With r2SCAN, we obtain for La8Ni26Br3 (space group P2/m) (remark: the magnetic order is undecided) a magnetization M of 0.16 μ_B/atom.

Calculations on Pd12AuSb3 (space group P4/mmm) with r2SCAN yield a magnetization M of 0.00 μ_B/atom.

Calculations on BaRuIrB2 (space group #119) with r2SCAN yield a magnetization M of 0.00 μ_B/atom.

Calculations on Na3InGa2O6 (space group #12) with r2SCAN+rVV10 yield a magnetization M of 0.00 μ_B/atom.